DFT results

1. lone H ad-atom on Mo(110): RPBE (remark: not checked against measurements) adsorption energy from the free atom (negative if bound) -2.871 eV
2. 4H-SiC (P63mc) with P on 1.56% of the Si sites (7.6×10²⁰ cm⁻³), periodic array of neutral dopants, site beside 4 C (quasi-cubic), at the undoped r2SCAN lattice, site symmetry 3m, no spin-orbit coupling: r²SCAN (remark: not checked against measurements; another form is close in energy, and other methods may prefer it) shift of the valence band edge on doping (aligned at the host's cores) -0.022 eV, spectral weight kept by the valence band edge 98 %, share of the valence band edge on P 0.3 %, shift of the conduction band edge on doping (aligned at the host's cores) -0.044 eV, spectral weight kept by the conduction band edge 96 %, share of the conduction band edge on P 2.8 %
3. hydroxylated monoclinic HfO2(-111), with 2.3 terminal OH and 2.3 bridging OH per nm², O atom (in CHO2; bonded to C, and to Hf of the surface; one of 2 alike) of reacted HCOOH (split into CHO2 (on Hf) and H (on O)), coverage 0.76 per nm²: r2SCAN ΔSCF on r2SCAN+rVV10 geometries (remark: not checked against measurements; other products may be lower) core-level O 1s binding-energy shift (relative to O bonded to C in gaseous HCOOH) -1.39 eV, initial-state part of the O 1s shift (relative to O bonded to C in gaseous HCOOH) 0.61 eV, final-state (screening) part of the O 1s shift (relative to O bonded to C in gaseous HCOOH) -2.00 eV
4. the gas-phase dissociative ionization e⁻ + InMe(vinyl) → InMe + C2H3⁺ + 2 e⁻: r2SCAN-D4//ωB97X-D3(BJ) (remark: not checked against measurements) thermochemical threshold energy at 0 K 10.16 eV
5. a free-standing (110) film of 8 cation layers cut from monoclinic (P21/c) ZrO2, with 3 NH3 taken up on each face per 39 Å² cell: one-shot HSE06 on r2SCAN+rVV10 orbitals and geometries (remark: this method missed its lab check; some molecules are loosely bound and turn easily; sensitive to the arrangement of H; the k-mesh can miss a band edge) ionisation energy (from the bulk band edge, mean of both faces) 6.28 eV
6. MoS2 (2H polytype, P63/mmc) containing 3.7×10²⁰ V atoms per cm³ on 2% of its Mo lattice sites, layered bulk, neutral dopants in a periodic supercell, undoped r2SCAN+rVV10 lattice parameters, without SOC: r2SCAN on r2SCAN+rVV10 geometries (remark: not checked against measurements) number of free holes per dopant 1
7. SiH3(a) → SiH2(a) + H(a) on the Ir(111) facet: RPBE//rev-vdW-DF2 (remark: no saddle was found on the path) energy of the proposed path's top above the adsorbed reactant 0.00 eV
8. Cl at an interstitial site in amorphous In-Ga-Zn oxide (In:Ga:Zn = 1:4:1 at. ratio), for EF at the CB minimum and ½Cl2 as the reservoir, at the position where Cl settles at charge -1 as chloride, with bond distances of 2.46 Å to Zn and of 2.79 and 2.89 Å to In: HSE06 (relaxed in HSE06) (remark: a learned potential made the glass; not checked against measurements; one site in one model; includes a lasting rearrangement of the glass) formation energy (charge -1) -0.54 eV
9. amorphous GaZnO_x (Ga/Zn = 1/2), O atom (neighbours Zn at 1.87 Å (which has 3 O), Zn at 1.88 Å (4 O), Zn at 1.98 Å (4 O); 2.46 Å from the defect) at interstitial H (charge 0; as a hydroxyl; nearest metals Ga at 2.4 Å, Zn at 2.5 Å, Ga at 2.6 Å, Zn at 2.7 Å and Zn at 2.8 Å): HSE06 on r2SCAN geometries (remark: a learned potential made the glass; this form is never the stable one in HSE06) net s spin on the atom (in its PAW sphere) 0.008 electrons, net p spin on the atom (in its PAW sphere) 0.055 electrons
10. Ru(Me-amd)(CO)2 adsorbed on Al-terminated RuAl(100), Me-amd: N,N'-dimethylacetamidinate: rev-vdW-DF2 (remark: some starts fell apart, so it may be short-lived) Ru-N bond length within the adsorbate 2.39 Å, longest C-N bond length within the adsorbate 1.47 Å, longest Ru-C bond length within the adsorbate 2.40 Å, C-C bond length within the adsorbate 1.51 Å, longest C-O bond length within the adsorbate 1.40 Å
11. gaseous C2F3, name: trifluorovinyl radical: ωB97M-V//ωB97X-D3(BJ) change in the anion's energy on relaxing from the neutral's geometry -0.75 eV
12. otherwise H-covered Si(001)-2×1, reaction Si2H6(g) → SiH3* + SiH3* (dissociative adsorption; SiH3 goes to the Si atom and SiH3 to the C atom) at the two atoms of one dimer (bare Si and bare C), 2.36 nm² cell: RPBE//r2SCAN+rVV10 (remark: r2SCAN+rVV10 missed its lab check on barriers) activation barrier (from the adsorbed state) 0.57 eV, transition-state energy (relative to the separated reactants) 0.88 eV, reverse barrier 2.52 eV, overall barrier (largest rise from any state to a later one) 0.88 eV
13. gas-phase dissociative ionization e⁻ + TaCl(OMe) → TaCl + OCH3⁺ (rearranged) + 2 e⁻: B2GP-PLYP-D3(BJ)//ωB97X-D3(BJ) (remark: not checked against measurements; a ground state's spin is unsure; spin-contaminated) thermochemical threshold energy at 0 K 12.75 eV
14. pristine NiSi(010) in the Pnma setting with b as the smallest lattice parameter, S atom (in SH; bonded to H, and to Si of the surface) of reacted H2S (split into SH (on Si) and H (on Si)), coverage 0.89 × 10¹⁴ cm⁻²: PBEsol ΔSCF on r2SCAN+rVV10 geometries (remark: its lab check passed, but had no case like this; the thin slab distorts; the surface is metastable, as it has a lower form; other products may be lower) core-level S 2p3/2 binding energy (from the Fermi level, calibrated to one measured line) 162.10 eV
15. amorphous phase of InGaZnO4 (3 K/ps quench), O atom (bonded to 2 In and 1 Ga; 3.80 Å from the defect) at interstitial H (charge +1; as a hydroxyl; nearest metals Ga at 2.3 Å, Zn at 2.4 Å, Zn at 2.5 Å, Ga at 2.6 Å and Zn at 3.2 Å): HSE06 on r2SCAN geometries (remark: such values missed their lab check; a learned potential made the glass) quadrupole coupling C_Q of ¹⁷O 4.36 MHz
16. bilayer of WSSe (S-W-Se from the bottom) on MoSSe (S-Mo-Se from the bottom) in AbA CbC stacking, anion positions in capital letters, lowest plane first, strained to remove the lattice mismatch: HSE06 on r2SCAN+rVV10 geometries (remark: not checked against measurements) valence band maximum relative to the vacuum above (at Γ) -4.868 eV, share of the valence band maximum on layer 1 from the bottom 78 %, share of the valence band maximum on layer 2 from the bottom 22 %, conduction band minimum relative to the vacuum above (at K) -3.260 eV, share of the conduction band minimum on layer 1 from the bottom 0.00 %, share of the conduction band minimum on layer 2 from the bottom 100 %
17. elementary step Co(CO)3* + * → Co(CO)2* + CO* on Si-terminated CoSi2(111): optB88-vdW//rev-vdW-DF2 (remark: the same calculation in rev-vdW-DF2 missed its lab check; no saddle, as the path falls straight to the products) energy of the proposed path's top above the adsorbed reactant 0.39 eV
18. Ga-substituted wurtzite AlN (66.7% cation-site substitution), fully relaxed, one Ga32Al16N48 SQS, uniform switching through the layered hexagonal (P6_3/mmc) structure: r2SCAN+rVV10 volume per cation site (at the transition state) 21.25 Å³, c/a ratio (at the transition state) 1.370, calculated band gap (at the transition state) 2.5 eV
19. the gas-phase dissociative electron attachment e⁻ + SnCl2(OMe) → SnCl(OMe)⁻ + Cl: r2SCAN-D4//ωB97X-D3(BJ) (remark: not checked against measurements) thermochemical threshold energy at 0 K 0.84 eV
20. gaseous NbI2⁺, cation of: niobium diiodide: ωB97M-V//ωB97X-D3(BJ) ground-state spin multiplicity 3
21. amorphous InZnO_x (In/Zn = 1/3), O atom (bonded to 1 In and 3 Zn; 3.81 Å from the defect) at interstitial H (charge +1; as a hydroxyl; nearest metals Zn at 2.5 Å, Zn at 2.5 Å, Zn at 2.6 Å, Zn at 2.6 Å and Zn at 2.6 Å): LAK on r2SCAN geometries (remark: such values missed their lab check; a learned potential made the glass; includes a lasting rearrangement of the glass) quadrupole coupling C_Q of ¹⁷O -2.92 MHz
22. amorphous In-Ga-Zn oxide (In:Ga:Zn = 1:1:2), Zn atom (bonded to 4 O; to 5 O without the defect; 2.50 Å from the defect) at an O vacancy (charge +2; the missing O was bonded to 2 Ga and 1 Zn; nearest metals Zn at 1.9 Å, Ga at 2.2 Å, Zn at 2.5 Å, Zn at 2.6 Å and Ga at 2.9 Å): LAK on r2SCAN geometries (remark: such values missed their lab check; a learned potential made the glass; includes a lasting rearrangement of the glass) quadrupole coupling C_Q of ⁶⁷Zn 36.1 MHz
23. TiO2:Y (rutile, 2 Y_Ti + 1 V_O in 8 f.u.), lowest-energy configuration found, (110) film epitaxially strained to RuO2, space group Cm, axes of the ideal rutile cell with a ≤ b: GGA-PBEsol (remark: the same calculation in PBEsol on the r2SCAN+rVV10 structure missed its lab check; the rutile cell is partly reconstructed; for one orientation of the dopants) optical permittivity along a 5.18, optical permittivity along b 5.47, optical permittivity along c 5.83
24. H-free a-SiO_xC_y with 9 at.% C (cell composition Si42C10O64), reaction Si-C + H2 → Si-H + H-C of one molecule with one Si-C bond, for a representative 1.92 Å bond between the Si under attack (bound to 2 O, 2 C) and the leaving-group C (bound to 4 Si, at 100°, 110° and 113° to the bond): r2SCAN+rVV10 (remark: this method missed its lab check on reaction energies; the glass is a bond-switching model) reaction energy (from the free gas and the empty glass, negative if favourable) 1.14 eV